Calculated properties

1. HgV4Cl8 (space group C2/m): r2SCAN+U shifted to the HSE06 gap static index of refraction (electronic only) 1.95, high-frequency dielectric constant 3.81, n(589 nm) 2.01, birefringence Δn at long wavelengths 0.077, birefringence value (Δn) at λ = 589 nm 0.099, Abbe number V_d 22
2. CsNa2CuO2 (space group Pnnm): DFT (r2SCAN) mean Bader charge on cesium atoms 0.73 e, mean Bader charge on sodium atoms 0.85 e, mean Bader charge on copper atoms 0.32 e, mean Bader charge on oxygen atoms -1.37 e
3. C8H14N2O9 (space group P21): r2SCAN+rVV10 number of electrons in occupied 2p states per C atom 2.3, normalized first moment of the occupied C 2p projected density of states about the VBM -5.45 eV, number of electrons in occupied 1s states per H atom 0.5, normalized first moment of the occupied H 1s projected density of states about the VBM -6.28 eV, number of electrons in occupied 2p states per O atom 4.7, normalized first moment of the occupied O 2p projected density of states about the VBM -3.30 eV
4. La3AgAl3Ge2 (space group P-62m): DFT (r2SCAN) Ge quadrupolar coupling constant C_Q (absolute value) 67.0 MHz, maximum germanium nuclear quadrupole resonance (NQR) frequency 11.2 MHz
5. Mg2Pt9Zn (space group P4/mmm): DFT (r2SCAN) number of electrons in occupied 5d states per Pt atom 9.1, Pt 5d-band center vs. E_F (occupied states) -3.34 eV, number of electrons in occupied 3d states per Zn atom 10, Zn 3d-band center vs. E_F (occupied states) -7.15 eV
6. LaFe2SiC (space group Cmcm): DFT (r2SCAN) ΔE_f -0.29 eV atom⁻¹
7. Ca2PdPt4Sb3 (space group P-4m2): DFT (r2SCAN) absorption cross section per unit volume of a small sphere in water from 400 to 700 nm 23 μm²/μm³, absorption cross section per unit volume of a small sphere in water from 700 to 1350 nm 8.2 μm²/μm³
8. Hf2Rh4Pd2B (space group I4/mmm): DFT (r2SCAN) R(450 nm) 54 %, R(550 nm) 52 %, R(633 nm) 56 %, R(650 nm) 55 %
9. La6IrSb2 (space group P-62m), 193Ir Mössbauer spectrum: r2SCAN+rVV10 Ir isomer shift relative to Ir metal 2.38 mm/s
10. Ba4BiSbO (space group Cmcm): r2SCAN+rVV10 pressure derivative of the band gap -44.2 meV/GPa, calculated volumetric deformation potential of the energy gap 1.61 eV, calculated derivative of the smallest direct gap with respect to ln V 1.61 eV, bulk modulus B 36.5 GPa
11. Y3Mg3Pd2Pt (space group P-62m): DFT (r2SCAN) mean Bader charge on yttrium atoms 1.61 e, mean Bader charge on magnesium atoms 1.39 e, mean Bader charge on palladium atoms -2.68 e, mean Bader charge on platinum atoms -3.64 e
12. MnIr3Ga2 (space group Cmmm): DFT (r2SCAN) DOS at the Fermi level 0.24 per eV per atom
13. AgScSnSe3 (space group Cmcm): r2SCAN shifted to the HSE06 gap calculated energy difference ΔE (absorption onset minus band gap) 0.49 eV, threshold energy for direct absorption of 10 per micrometer 1.97 eV, α at 589 nm (direct transitions only) 25 per μm, theoretical maximum power conversion efficiency of a 0.5 μm thick solar cell from direct absorption 17.7 %
14. RbSrBr2Cl (space group Cmcm): r2SCAN+rVV10 hole effective mass along [001] 2.1 m_0, m*_h,b 4.3 m_0, hole effective mass along [100] 4.5 m_0
15. Pd8CuAg2 (space group C2/m): DFT (r2SCAN) Pd 4d contribution to N(E_F) in states per eV per Pd atom 1.13, Cu 3d contribution to N(E_F) in states per eV per Cu atom 0.31, Ag 4d contribution to N(E_F) in states per eV per Ag atom 0.11
16. CeNiCl6 (space group P-31m): r2SCAN+U+rVV10 nickel electric field gradient (V_zz) -0.29 ×10²¹ V/m², quadrupole asymmetry parameter for nickel 0.00, Ni quadrupolar coupling constant C_Q (absolute value) 1.13 MHz, maximum nickel nuclear quadrupole resonance (NQR) frequency 0.565 MHz, chlorine electric field gradient (V_zz) -7.59 ×10²¹ V/m², quadrupole asymmetry parameter for chlorine 0.96
17. SrAs2P (space group C2/m): DFT (r2SCAN) second-order elastic constant C44 7.2 GPa, second-order elastic constant C55 31.9 GPa, second-order elastic constant C66 37.6 GPa, second-order elastic constant C15 -4.0 GPa, second-order elastic constant C25 2.3 GPa, second-order elastic constant C35 8.0 GPa
18. Sr3ScCrO6 (space group R-3c): r2SCAN+U shifted to the HSE06 gap n(E ⊥ c) at 589 nm 1.94, refractive index n_c at 589 nm 2.07
19. CsBa2SnS4 (space group Cmcm): r2SCAN+rVV10 volume 33.8 Å3/atom
20. Rh3PtB (space group C2/m): DFT (r2SCAN) DOS at the Fermi level 0.90 per eV per atom
21. Hf2ZrRu3 (space group P-3m1): DFT (r2SCAN) calculated band-gap energy (incl. SOC) 0.00 eV
22. Sr2ScAlSe5 (space group Cmc2_1): r2SCAN+rVV10 rigidity modulus 26.8 GPa, Young's modulus (Y) 67.6 GPa, ν 0.26, density 4.63 g cm⁻³, bulk modulus B 46.5 GPa, universal anisotropy factor A_U 0.64
23. Rb2HgI2F2 (space group I4/mmm): r2SCAN+rVV10 shortest Hg–F bond length 2.46 angstrom, shortest Hg–I bond length 2.78 angstrom, shortest Rb–F bond length 2.99 angstrom
24. Nb2Ru3Al (space group Cmmm): DFT (r2SCAN) shortest Nb–Ru bond length 2.66 angstrom, shortest Ru–Al bond length 2.66 angstrom